DFT results

| compound | case | method | remark | log₁₀ of the uptake-rate ratio of TiN(100) to Si3N4 at 150 °C | log₁₀ of the uptake-rate ratio of TiN(100) to Si3N4 at 250 °C |
|---|---|---|---|---|---|
| bare TiN(100) versus amorphous Si3N4 with 4.3 NH2 and 4.3 NH per nm² | initial uptake of bis(ethylcyclopentadienyl)ruthenium after the inhibitor hexanethiol (100 Pa; a layer with a one-molecule gap in each cell wherever it stays), precursor at 10 Pa | transition-state theory on optB88-vdW//r2SCAN+rVV10 (no better than guessing on published processes) | r2SCAN+rVV10 missed its lab check on sticking probabilities; first steps on ideal surfaces, not a film's selectivity; one patch of a glass that a learned potential made; the slab has a lower form; this approach missed its lab check on selectivity; uptake on Si3N4 is rough; uptake on TiN(100) may be too low | -12.9 | -10.3 |